{"compound": "aqueous cleavage of the Si-O bond of SiH-O at a corner of the cage Si4O6, whose other corners bear H (a cluster model of hydrogen silsesquioxane) by water (helped by H3PO4)", "system": "3 further explicit waters, etchant at 1 mol/L, associative path", "method": "ωB97M-V/C-PCM//B3LYP-D4", "remark": "this method missed its lab check", "relative free energy ΔG of the adduct INT3 at 25 °C with the separated reactants as reference [kJ/mol]": 45.0, "Gibbs energy of the fourth transition state relative to the separated reactants (Si-O breaks and 3 H transfers, 25 °C) [kJ/mol]": 55.6, "relative Gibbs energy of the post-reaction complex (25 °C, separated reactants as zero) [kJ/mol]": -51.9}
{"compound": "Cu(100) with one Cu atom 5.4 Å below the surface replaced by Hf", "method": "rev-vdW-DF2", "remark": "this method missed its lab check on pure metals", "substitutional formation energy E_form (Hf supplied by solid hafnium, Cu removed to solid copper) [eV]": 0.13}
{"compound": "single Ag atom on S-deficient freestanding monolayer 1T-TiS2, one S atom removed from the top surface", "method": "rev-vdW-DF2 on r2SCAN+rVV10 geometries", "remark": "not checked against measurements; assumes that the spin changes freely", "activation energy for passing through the sheet from above, starting from the landing site [eV]": 2.29, "crossing barrier from the lower face to the upper face, with the landed adatom as initial state [eV]": 1.81}
{"compound": "CCHCHCO* → CCHCHC* + O* on Rh(211)", "method": "RPBE//rev-vdW-DF2", "remark": "not checked against measurements", "surface reaction energy ΔE, each adsorbate in its own cell [eV]": -0.21}